Simulation summary

pair of neutral K and Ba atoms in vacuum, lowest electronic state found, head-on collision, by centre-of-mass energy; scalar-relativistic Hartree-Fock (remark: not checked against measurements); distance of closest approach at 1 eV 3.156 Å; distance of closest approach at 3 eV 2.533 Å; distance of closest approach at 10 eV 2.015 Å; distance of closest approach at 30 eV 1.602 Å; distance of closest approach at 100 eV 1.201 Å; distance of closest approach at 300 eV 0.888 Å
4H-SiC in P63mc, Br on C's site, 4H polytype, hexagonal (h) C site, charge +3, no free-carrier scattering, 1e20 defects/cm³; HSE06 (partly with r2SCAN force constants) + T-matrix and Boltzmann transport (remark: the same calculation in r2SCAN missed its lab check on dopants that give free carriers; the defect's scattering is probably a little low; from a small supercell, whose images affect the defect strongly); mean defect scattering rate of 2 THz phonons 0.70 ns⁻¹; mean defect scattering rate of 3 THz phonons 5.7 ns⁻¹; mean defect scattering rate of 4 THz phonons 54 ns⁻¹; mean defect scattering rate of 6 THz phonons 180 ns⁻¹; mean defect scattering rate of 8 THz phonons 110 ns⁻¹; mean defect scattering rate of 12 THz phonons 100 ns⁻¹
gas-phase reaction AlH2(NiPr2) → AlH2(NHiPr) + propene; transition-state theory on r2SCAN-D4//PBE0-D3(BJ) (remark: not checked against measurements); log10 of the high-pressure-limit rate constant in s⁻¹ at 200 °C -17.5; log10 of the high-pressure-limit rate constant in s⁻¹ at 300 °C -12.1; log10 of the high-pressure-limit rate constant in s⁻¹ at 400 °C -8.2
the aqueous cleavage of the Si-O bond of SiF3-OB(OH)3⁻ (a cluster model of borosilicate glass) by HF, 3 further explicit waters, etchant at 1 mol/L, associative path; ωB97M-V/SMD//B3LYP-D4 (remark: this method missed its lab check; the change with temperature is unreliable); maximum Gibbs energy rise from the reactants or any minimum to a later transition state at 80 °C 29.0 kJ/mol; decadic logarithm of the Eyring–Polanyi rate per bond in s⁻¹ at 80 °C with etchant at 1 mol dm⁻³ 8.6
non-crystalline Si$_3$N$_4$ with 4.3 surface NH$_2$ and 4.3 surface NH per square nanometer, reaction NH2* + AcOH → OAc* + NH3 (AcOH = acetic acid), 1.16 nm² cell; r2SCAN+rVV10 (remark: its edge-sharing tetrahedra may be unusually reactive; one patch of a glass that a learned potential made; the slab has a lower form); product-state length of the newly formed Si–O bond 1.69 Å
amorphous In-Ga-Zn oxide (In:Ga:Zn = 3:1:2), O atom (bonded to 2 In and 2 Zn; 3.21 Å from the defect) at an O vacancy holding one H (charge +1; as H on metal; the missing O was bonded to 3 In; nearest metals In at 2.1 Å, In at 2.2 Å, In at 2.6 Å, Zn at 3.3 Å and Zn at 3.5 Å); r2SCAN meta-GGA (remark: such values missed their lab check; a learned potential made the glass); electric quadrupole coupling constant C_Q of the O-17 nucleus 3.94 MHz; asymmetry parameter η of the electric field gradient tensor 0.53
alpha-quartz SiO2 in P3221, C on Si's site next to P on Si's site, charge +1; r2SCAN meta-GGA (remark: such values missed their lab check); initial-state Si 2p core-level shift ΔE$_B$ with respect to the perfect crystal for the atom at 4.7 Å from the defect centre 0.87 eV; initial-state O 1s core-level shift ΔE$_B$ with respect to the perfect crystal for the atom at 4.8 Å from the defect centre 0.76 eV
ScRu3C in Pm-3m, (110) top surface, current along [001], single crystal with fully diffuse surfaces; r2SCAN + a Boltzmann size-effect model (remark: not checked against measurements; its bulk resistivity comes from a calculation that missed its lab check); square-wire resistivity at 295 K and 5 nm linewidth 47.0 μΩ·cm; square-wire resistivity at 295 K and 10 nm linewidth 29.6 μΩ·cm; square-wire resistivity at 295 K and 20 nm linewidth 20.9 μΩ·cm
monoclinic hafnia in P2$_1$/c, #14, point defect B$_{\mathrm{Hf}}$, charge +1, spin 1, about C1 symmetry, nucleus: Hf with 7 O at 2.03 to 2.25 Å, 6.3 Å from the atom with the most spin; PBEsol on HSE06 geometries (remark: a lower, rearranged state exists); Voronoi spin population of the atom 0.009 electrons
rutile stannic oxide in P4$_2$/mnm, #136, point defect Mg$_{\mathrm{Sn}}$, charge +1, spin 3/2, about Cs symmetry, nucleus: Sn with 6 O at 2.02 to 2.20 Å, 2.2 Å from the atom with the most spin, mean of 2 alike; HSE06 hybrid DFT (remark: a lower, rearranged state exists; the ground state is unsure; the isotropic part lacks core polarization); principal ¹¹⁹Sn hyperfine coupling constant of smallest magnitude 39.3 MHz; A(¹¹⁹Sn) principal value (middle in magnitude) 41.2 MHz; principal ¹¹⁹Sn hyperfine coupling constant of largest magnitude 46.0 MHz
pair of neutral Te and Pt atoms in vacuum, lowest electronic state found; scalar-relativistic r2SCAN; relative energy E$_{rel}$ of the second-lowest vs. the lowest electronic configuration found at 1.6 Å 0.95 eV; relative energy E$_{rel}$ of the second-lowest vs. the lowest electronic configuration found at 1.8 Å 0.96 eV; relative energy E$_{rel}$ of the second-lowest vs. the lowest electronic configuration found at 2 Å 0.98 eV; relative energy E$_{rel}$ of the second-lowest vs. the lowest electronic configuration found at 2.2 Å 0.98 eV
bare W(110), reaction Mo(MeCp)(CO)2(NO) → O* + C8H7MoNO2* (Mo(MeCp)(CO)2(NO) = dicarbonyl(methylcyclopentadienyl)(nitrosyl)molybdenum) at a full inhibitor layer of acetic acid (bound by AcOH → C2H3O2* + ½ H2; 7.4 per nm²), 1.48 nm² cell, gas at 10 Pa; transition-state theory on r2SCAN+rVV10 (remark: not checked against measurements; from a constrained structure, not a true saddle; the inhibitors move aside, over an unknown barrier; with estimated vibrations); log10 of the first-order pre-exponential factor for reaction of the adsorbed species in s⁻¹ at 250 °C 8.9; log10 of the rate constant from the adsorbed state in s⁻¹ at 250 °C -30.9